Lu4Ga12H (No. 12), spin polarization neglected; r2SCAN meta-GGA; cell volume per atom: 17.3 Å³ per atom
rock-salt BaO, Cs-for-Ba substitution (CsBa); the study of a defect in HSE06 (with r2SCAN's lattice and size correction); donor ionisation energy EC − ED calculated with HSE06: 3.17 eV; EA − E_VBM of the defect (HSE06): 0.31 eV; HSE06 trap depth of the deepest defect level, relative to the nearest band edge: 0.31 eV
(NH4)3CsSn4F12 (No. 1); r2SCAN meta-GGA; net magnetic moment μ: 0.00 Bohr magnetons per atom
PaIrSi(100) surface (No. 216); r2SCAN meta-GGA; E_vac − EF: 3.70 eV
Ga3Se2S (No. 63); HSE06 hybrid DFT; computed smallest direct band-gap energy Eg,dir: 2.18 eV; computed Eg (with SOC): 2.08 eV
MnTi2O5 (No. 15); r2SCAN meta-GGA; net magnetic moment μ: 0.00 Bohr magnetons per atom
Sr2Bi2O5 (P21/m); HSE06 hybrid DFT; computed band gap: 3.27 eV
V4Rh16Zn19Ge (No. 6); r2SCAN meta-GGA (remark: the magnetic order is undecided); largest local moment: 0.29 Bohr magnetons; spontaneous magnetization: 0.00 T; Fermi-level spin polarization magnitude: 0.00 %; ferromagnetic stabilization energy relative to the lowest competing magnetic order: -2 meV per magnetic atom
Ag2HgGeSeS3 (No. 8); r2SCAN meta-GGA; crystal density: 5.77 g/cm^3; energy above the convex hull of competing phases: 12 meV/atom; cohesive energy per atom: 2.95 eV per atom
KPdVO4 (No. 2); r2SCAN+rVV10; crystal density: 4.23 g/cm^3; cohesive energy per atom: 5.01 eV per atom
GaAl2BC3 (No. 194); r2SCAN+rVV10; cell volume per atom: 11.6 Å³ per atom
La2MgPd2 (P4/mbm); r2SCAN+rVV10; net magnetic moment μ: 0.00 Bohr magnetons per atom
Sr3AgAsO6 (No. 167); HSE06 hybrid DFT; cell volume per atom: 13.9 Å³ per atom
RbK3Cu4Te4 (P-3m1); r2SCAN meta-GGA; heat of formation: -0.71 eV per atom
ZrTi2C3 (P-3m1), (10-12) surface; r2SCAN+rVV10; E_vac − EF: 4.42 eV
La7Pd3 (No. 186), element: Pd; r2SCAN meta-GGA; specific surface energy of the easiest face in its most favourable termination: 0.81 J m⁻²; exposed Pd fraction on the most stable surface (top view): 14 %
Sr2LaVO3N2 (No. 14); HSE06 hybrid DFT; computed band gap: 3.37 eV
Y3BiO7 (No. 63), element: O; r2SCAN meta-GGA; energy to create one oxygen vacancy on a crystal facet: 0.67 eV
LaRuGe (P4/nmm); r2SCAN meta-GGA; heat of formation: -0.74 eV per atom
HfTi2 (P6/mmm), (11-22) surface; r2SCAN meta-GGA; surface energy: 2.08 J m⁻²
La2Zr3N4 (R-3m); r2SCAN meta-GGA; cell volume per atom: 16.0 Å³ per atom
NaTb2Mg2Zr4B10 (No. 164); r2SCAN+rVV10; modulus of rigidity: 59 GPa; modulus of elasticity: 149 GPa
SrPt4P6 (C2/c); r2SCAN meta-GGA; cell volume per atom: 17.4 Å³ per atom
Ta3Ga2N (No. 213); r2SCAN meta-GGA; modulus of rigidity: 113 GPa; modulus of elasticity: 291 GPa
PtGaGe(111) surface (No. 216); RPBE; RPBE adsorption energy of CH3: 0.62 eV
Sr2NF(10-14) surface (No. 166); DD-RSH-CAM, as a correction to r2SCAN (remark: about 0.6 eV more on a face of like energy); DD-RSH-CAM ionization energy (IE) of the lowest-energy facet: 3.48 eV; E_vac − E_CBM (DD-RSH-CAM): -0.03 eV
ZrNb2Cl6(1-22) surface (No. 2); r2SCAN+rVV10; surface energy: 0.32 J m⁻²
SrLaMnAlO6 (No. 216); r2SCAN+rVV10; cell volume per atom: 10.8 Å³ per atom
KMgP (No. 129); HSE06 with spin-orbit coupling; minimum direct gap minus fundamental gap from HSE06 with spin-orbit coupling: 0.04 eV; HSE06 energy gap without minus with spin-orbit interaction: 0.02 eV
CuNi2Se6 (No. 14); r2SCAN meta-GGA; net magnetic moment μ: 0.01 Bohr magnetons per atom
Hf4Au3AlN2(0001) surface (No. 164); r2SCAN meta-GGA; ΔE_ads of undissociated H2O at the r²SCAN level: -0.73 eV
β-Ag2Te (No. 14); r2SCANh; heat of formation: -0.14 eV per atom [measured: formation enthalpy = -36 kJ/mol, or -0.124 eV/atom (monoclinic, 298 K)]